Within r2SCAN+U, Rb3CuNi2F9 (space group C2/m) is found to have a minimum Cu–F interatomic distance of 1.95 Å, a minimum Ni–F interatomic distance of 1.97 Å and a minimum Rb–F interatomic distance of 2.79 Å.
Within r2SCAN+rVV10, BaPtTe (space group P-6m2) is found to have a minimum Pt–Te interatomic distance of 2.68 Å and a minimum Ba–Pt interatomic distance of 3.53 Å.
Ac2GeCl2 (space group P-3m1) was studied in r2SCAN+rVV10, where its minimum Ac–Cl interatomic distance equals 3.07 Å and its minimum Ac–Ge interatomic distance equals 3.22 Å.
VMnGa (space group I4mm) was studied in r2SCAN, where its minimum V–Mn interatomic distance equals 2.63 Å and its minimum Mn–Ga interatomic distance equals 2.66 Å.
Sc2Ag12Al7 (space group P-3) was studied in r2SCAN, where its minimum Ag–Al interatomic distance equals 2.65 Å and its minimum Sc–Al interatomic distance equals 3.03 Å.
BaAg2Se2 (space group C2/c) was studied in r2SCAN+rVV10, where its minimum Ag–Se interatomic distance equals 2.57 Å and its minimum Ba–Se interatomic distance equals 3.21 Å.
Within r2SCAN+rVV10, NH4CsI2 (space group I41/amd) is found to have a minimum N–H interatomic distance of 1.03 Å, a minimum H–I interatomic distance of 2.91 Å and a minimum Cs–I interatomic distance of 3.73 Å.
Within r2SCAN, AgNi2S4 (space group Fd-3m) is found to have a minimum Ni–S interatomic distance of 2.30 Å and a minimum Ag–S interatomic distance of 2.42 Å.